formula; symmetry; functional; result
cubic GaLa₄Se₃; Pm3̄m; r2SCAN+rVV10; "Ga 4p PDOS per atom integrated over occupied states 2.1; Ga 4p-band center vs. EF (occupied states) -0.99 eV; Se 4p PDOS per atom integrated over occupied states 4.5; Se 4p-band center vs. EF (occupied states) -4.17 eV"
monoclinic HfPuRb₂Te₄; P2/m; r2SCAN+rVV10; "Te 5s PDOS per atom integrated over occupied states 1.7; Te 5s-band center vs. EF (occupied states) -11.59 eV; Te 5p PDOS per atom integrated over occupied states 4.7; Te 5p-band center vs. EF (occupied states) -3.21 eV"
CoInF5; C2/c; r2SCAN+U; "F 2p PDOS per atom integrated over occupied states 5.6; centroid of the occupied F 2p PDOS (E_VBM = 0) -3.88 eV"
VOF; Pmn21; r2SCAN+U; "V 3d PDOS per atom integrated over occupied states 3.1; centroid of the occupied V 3d PDOS (E_VBM = 0) -2.68 eV; O 2p PDOS per atom integrated over occupied states 5.0; centroid of the occupied O 2p PDOS (E_VBM = 0) -4.47 eV; F 2p PDOS per atom integrated over occupied states 5.6; centroid of the occupied F 2p PDOS (E_VBM = 0) -6.73 eV"
δ-Y₂S₃; -; r2SCAN; "Y 4d PDOS per atom integrated over occupied states 1.7; S 3p PDOS per atom integrated over occupied states 4.8; centroid of the occupied S 3p PDOS (E_VBM = 0) -2.10 eV"
monoclinic TiCuAgS₃; P2₁/m; r2SCAN; "Ag 4d PDOS per atom integrated over occupied states 9.8; centroid of the occupied Ag 4d PDOS (E_VBM = 0) -3.85 eV; Cu 3d PDOS per atom integrated over occupied states 9.6; centroid of the occupied Cu 3d PDOS (E_VBM = 0) -2.85 eV; Ti 3d PDOS per atom integrated over occupied states 2.6; centroid of the occupied Ti 3d PDOS (E_VBM = 0) -3.35 eV"
Ga2O3; R3m; r2SCAN; "Ga 4s PDOS per atom integrated over occupied states 0.5; centroid of the occupied Ga 4s PDOS (E_VBM = 0) -5.59 eV; Ga 4p PDOS per atom integrated over occupied states 0.7; centroid of the occupied Ga 4p PDOS (E_VBM = 0) -3.43 eV; O 2p PDOS per atom integrated over occupied states 4.9; centroid of the occupied O 2p PDOS (E_VBM = 0) -2.45 eV"
tetragonal Co₂CeAs₂; I4/mmm; r2SCAN; "Ce 5d PDOS per atom integrated over occupied states 2.4; Ce 4f PDOS per atom integrated over occupied states 1.2; Ce 4f-band center vs. EF (occupied states) -0.64 eV; Co 3d PDOS per atom integrated over occupied states 7.9; Co 3d-band center vs. EF (occupied states) -2.24 eV; As 4s PDOS per atom integrated over occupied states 1.5"
Ca2RhIr3Ga4; P-4m2; r2SCAN; "Ga 4p PDOS per atom integrated over occupied states 2.2; Ga 4p-band center vs. EF (occupied states) -3.35 eV"
Sc5CSe2; Pbam; r2SCAN; "Sc 3d PDOS per atom integrated over occupied states 1.9; Sc 3d-band center vs. EF (occupied states) -1.92 eV; C 2p PDOS per atom integrated over occupied states 3.5; C 2p-band center vs. EF (occupied states) -2.71 eV; Se 4p PDOS per atom integrated over occupied states 4.7; Se 4p-band center vs. EF (occupied states) -5.12 eV"
tetragonal Ga₄Pt₃Sr; P4/mmm; r2SCAN; "Pt 5d PDOS per atom integrated over occupied states 9.1; Pt 5d-band center vs. EF (occupied states) -3.65 eV; Ga 4s PDOS per atom integrated over occupied states 1.2; Ga 4s-band center vs. EF (occupied states) -6.73 eV; Ga 4p PDOS per atom integrated over occupied states 2.1; Ga 4p-band center vs. EF (occupied states) -3.83 eV"
RbTlB2Cl8; P-3; r2SCAN+rVV10; "Rb 4p PDOS per atom integrated over occupied states 6.0; centroid of the occupied Rb 4p PDOS (E_VBM = 0) -8.75 eV; Tl 6s PDOS per atom integrated over occupied states 2.0; centroid of the occupied Tl 6s PDOS (E_VBM = 0) -2.46 eV; Tl 6p PDOS per atom integrated over occupied states 0.6; B 2p PDOS per atom integrated over occupied states 2.1"
tetragonal CaFrP; P4/nmm; r2SCAN+rVV10; "P 3p PDOS per atom integrated over occupied states 4.9; centroid of the occupied P 3p PDOS (E_VBM = 0) -0.53 eV"
tetragonal Ga₃Ir₂Rh; P4/mmm; r2SCAN; "Rh 4d PDOS per atom integrated over occupied states 8.4; Rh 4d-band center vs. EF (occupied states) -3.32 eV; Ir 5d PDOS per atom integrated over occupied states 8.1; Ir 5d-band center vs. EF (occupied states) -3.72 eV; Ga 4s PDOS per atom integrated over occupied states 1.0; Ga 4s-band center vs. EF (occupied states) -8.65 eV"
Ti4CoNiAs2; Pm; r2SCAN; "Ti 3d PDOS per atom integrated over occupied states 3.0; Ti 3d-band center vs. EF (occupied states) -1.89 eV; Co 3d PDOS per atom integrated over occupied states 7.9; Co 3d-band center vs. EF (occupied states) -2.13 eV; Ni 3d PDOS per atom integrated over occupied states 8.8; Ni 3d-band center vs. EF (occupied states) -2.52 eV"
Ca3YPd8; R3m; r2SCAN; "Y 4d PDOS per atom integrated over occupied states 1.9; Y 4d-band center vs. EF (occupied states) -2.74 eV; Pd 4d PDOS per atom integrated over occupied states 9.5; Pd 4d-band center vs. EF (occupied states) -2.89 eV"